With HSE06, we obtain for the complex formed by S on the N site and Sc on the Al site in wurtzite AlN (P63mc, hexagonal) (charge 0, spin 1/2, about Cs symmetry, nucleus: Al with 3 N at 1.85 to 1.87 Å and 1 S at 2.19 Å, 3.8 Å from the atom with the most spin) a ²⁷Al CQ of 9.52 MHz, a quadrupole asymmetry parameter of 0.33, a N↑ − N↓ in the atom's Voronoi cell of 0.024 electrons, a PAW-sphere s spin population of the atom of 0.006 electrons, a l = 1 component of the spin population in the atom's PAW sphere of 0.008 electrons and an atomic d spin population ρd (PAW sphere) of 0.002 electrons.

With PBEsol on HSE06 geometries, we obtain for Hf on Al's site next to a vacancy of Al in θ-Al2O3 (C2/m) (charge -1, spin 1/2, on the Al site with 4 O at a mean 1.77 Å and the Al site with 6 O at a mean 1.93 Å, about Cs symmetry, nucleus: Al with 4 O at 1.75 to 1.80 Å, 3.13 Å from the atom with the most spin, mean of 2 alike) a ²⁷Al CQ of 5.57 MHz and a N↑ − N↓ in the atom's Voronoi cell of -0.001 electrons.